Simulation summary

Compound & Symmetry & System & Functional & Remark & Energy of substitution [eV] \\
\hline
KIO3 & R3c & Rb substituting for K, 1 in 6 & DFT (LDA) & doubtful: it includes the strain energy of another functional's geometry & -0.06 \\
BaCaMgAu2 & I-4m2 & Cd substituting for Mg, 1 in 5 & PET-OMAD-S (machine-learned potential) & - & -0.11 \\
Ag₄LaZn & F4̄3m, no. 216 & Ni_Ag, on 1 of 16 sublattice sites & PET-OMat-S (machine-learned potential) & - & 0.34 \\
molybdenum diphosphide (MoP₂) & Cmc2₁, no. 36 & Zr_Mo, on 1 of 12 sublattice sites & r2SCAN+D3(BJ)-ATM & - & -0.43 \\
Fe₃Ru₃V₂ & R3m, no. 160 & Cr_V (14-fold site), on 1 of 8 sublattice sites & PET-OMat-S (machine-learned potential) & - & 0.86 \\
SrLa2Sn2 & P4/mbm & In substituting for Sn, 1 in 12 & r2SCAN+rVV10 & - & 0.85 \\
OZr₂ & P3̄m1, no. 164 & N_O, on 1 of 9 sublattice sites & MACE-MPA-0 (machine-learned potential) & - & 1.58 \\
PW₃ & C2, no. 5 & As_P, on 1 of 8 sublattice sites & SOGGA & - & 1.71 \\
IrPZr & Pnma, no. 62 & Te_P, on 1 of 8 sublattice sites & MACE-MPA-0 (machine-learned potential) & - & 2.50 \\
GaPd₄SnZn₂ & P4/mmm, no. 123 & Al_Zn (14-fold site), on 1 of 8 sublattice sites & r2SCAN+rVV10 & doubtful: it includes the strain energy of another functional's geometry & -0.38 \\
ε-indium(II) selenide & - & Re_In (site 2 of 2), on 1 of 16 sublattice sites & DFT (r2SCAN) & doubtful: it includes the strain energy of another functional's geometry & 4.04 \\
Bi₂Ca₄O & I4/mmm, no. 139 & As_Bi, on 1 of 10 sublattice sites & r2SCAN+SOC & - & -0.78 \\